La2Ni2Ga3Al [Amm2, No. 38], -3% biaxial strain in the (010) plane
functional: DFT (PBEsol)
lattice parameter a: 4.053 Å
cell parameter along the b axis: 4.310 Å
unit-cell parameter c: 17.01 Å
density ρ: 7.057 g/cm^3
mean NN distance: 2.555 Å
shortest La nearest-neighbour distance: 3.118 Å

PbHgSe2 [R-3m]
functional: DFT (PBEsol)
formation enthalpy: -0.30 eV/atom

BPS4 [I222, No. 23], +2.4% biaxial strain in the (001) plane
functional: PBEsol+D3
minimum optical phonon frequency ω_min at the Γ point (imaginary modes negative): 92.26 cm⁻¹

CrAlO2Cl2 [Pmm2, No. 25], +3% uniaxial strain along [010], other dimensions held
functional: rev-vdW-DF2
mean NN distance: 2.087 Å
shortest Cl nearest-neighbour distance: 2.317 Å
longest Cl–X distance (X = first-shell neighbor): 2.318 Å